First-principles data

At the RPA+ on r2SCAN's orbitals level, interstitial O (O_i) diffusion in ordered Si0.5Ge0.5 (ordered zinc-blende, charge state 0) (remark: The final single points moved r2SCAN's barrier by -0.16 eV, so it depends on the k-points, or on which electronic state a run finds; r2SCAN's own value at that k-point differs by 0.38 eV from that with the cell's usual sampling, so the defect's levels disperse or its state differs) shows a migration energy for three-dimensional diffusion of 2.23 eV.